Simulation summary

Calculations on an O atom (bonded to 2 In, 1 Ga and 1 Zn at 1.98 to 2.23 Å) in glassy InGaZnO4 (pristine structure from quench run 6) with r²SCAN (remark: such values missed their lab check; a learned potential made the glass) yield a C_Q (e²qQ/h) of ¹⁷O of -3.03 MHz and a quadrupolar asymmetry parameter ηQ of 0.56.